{"formula": "Cr9W4", "sg": "R-3m", "xc": "DFT-HSE06", "heat of formation [eV per atom]": 0.89}
{"formula": "ZnPd4Ti4 (001) surface", "sg": "I4/mmm", "case": "d_slab = 3.8 Å", "xc": "DFT-HSE06", "calculated energy band gap [eV]": 0.00}
{"formula": "Bi2Ti (101) surface", "sg": "I4/mcm", "case": "d_slab = 4.5 Å", "xc": "optB86b-vdW", "vacuum work function [eV]": 4.30}
{"formula": "HfTiTaPd", "sg": "P4mm", "case": "(110) surface, 6.8 Å film", "xc": "DFT (LDA)", "density of states within about 0.2 eV of the Fermi energy [states/eV per atom]": 1.314}
{"formula": "GaCo2Ge (110) surface", "sg": "Fm-3m", "case": "d_slab = 6.1 Å", "xc": "SevenNet-0 (machine-learned potential)", "surface energy σ [J/m2]": 1.00}
{"formula": "LiNaPo2Se2S2", "sg": "F222", "xc": "AM05", "density of states within about 0.4 eV of the Fermi energy [states/eV per atom]": 0.225}
{"formula": "ScMnGe", "sg": "P31m", "case": "neutral Sc-on-Mn antisite, 27-atom cell", "xc": "HSE12s", "density of states within about 0.4 eV of the Fermi energy [states/eV per atom]": 0.346, "spin polarization around the Fermi energy [%]": -75.11, "total magnetic moment per cell [μ_B]": 29.59, "maximum atom-resolved spin moment [μ_B]": 4.275}
{"formula": "RuMo5Nb6 (001) surface", "sg": "Immm", "case": "d_slab = 20.3 Å", "xc": "r2SCAN+D3(BJ)-ATM", "vacuum work function [eV]": 4.53}